UCrB4 in Pbam; DFT (r2SCAN) (remark: metallic, and in good metals electrons carry most of the heat); Pugh's ratio B/G: 1.05; longitudinal elastic wave velocity (v_l): 7.34 km/s; shear wave velocity: 4.76 km/s; mean sound velocity v_m: 5.22 km/s; Debye temperature (Θ_D): 726 K; lower limit of lattice thermal conductivity: 2.0 W/(m K)
Sc3Hf2Al3 in Immm; DFT (r2SCAN) (remark: metallic, and in good metals electrons carry most of the heat); Pugh's ratio B/G: 2.09; longitudinal elastic wave velocity (v_l): 4.98 km/s; shear wave velocity: 2.69 km/s; mean sound velocity v_m: 3.00 km/s; Debye temperature (Θ_D): 328 K; lower limit of lattice thermal conductivity: 0.78 W/(m K)
ZrHfGe in P-62m, no. 189; DFT (r2SCAN) (remark: metallic, and in good metals electrons carry most of the heat); Pugh's ratio B/G: 1.64; longitudinal elastic wave velocity (v_l): 5.06 km/s; shear wave velocity: 2.94 km/s; mean sound velocity v_m: 3.26 km/s; Debye temperature (Θ_D): 358 K; lower limit of lattice thermal conductivity: 0.83 W/(m K)
CoVSrP2 in I-4m2, no. 119; DFT (r2SCAN) (remark: metallic, and in good metals electrons carry most of the heat); Pugh's ratio B/G: 1.97; longitudinal elastic wave velocity (v_l): 5.31 km/s; shear wave velocity: 2.92 km/s; mean sound velocity v_m: 3.26 km/s; Debye temperature (Θ_D): 371 K; lower limit of lattice thermal conductivity: 0.91 W/(m K)
VMo2S4 in C2/c; DFT (r2SCAN); Pugh's ratio B/G: 1.44; longitudinal elastic wave velocity (v_l): 6.07 km/s; shear wave velocity: 3.64 km/s; mean sound velocity v_m: 4.03 km/s; Debye temperature (Θ_D): 470 K; lower limit of lattice thermal conductivity: 1.1 W/(m K)
CsAlF4·2H2O in C2/c, no. 15; DFT (r2SCAN); Pugh's ratio B/G: 2.58; longitudinal elastic wave velocity (v_l): 3.93 km/s; shear wave velocity: 1.99 km/s; mean sound velocity v_m: 2.23 km/s; Debye temperature (Θ_D): 292 K; lower limit of lattice thermal conductivity: 0.85 W/(m K)
Ga8RuU2 in P4/mmm, no. 123; DFT (r2SCAN) (remark: metallic, and in good metals electrons carry most of the heat); Pugh's ratio B/G: 1.49; longitudinal elastic wave velocity (v_l): 4.54 km/s; shear wave velocity: 2.70 km/s; mean sound velocity v_m: 2.99 km/s; Debye temperature (Θ_D): 336 K; lower limit of lattice thermal conductivity: 0.79 W/(m K)
Pt2Pd3Fe2 in C2/m, no. 12; DFT (r2SCAN) (remark: metallic, and in good metals electrons carry most of the heat); Pugh's ratio B/G: 2.84; longitudinal elastic wave velocity (v_l): 4.63 km/s; shear wave velocity: 2.27 km/s; mean sound velocity v_m: 2.54 km/s; Debye temperature (Θ_D): 311 K; lower limit of lattice thermal conductivity: 0.86 W/(m K)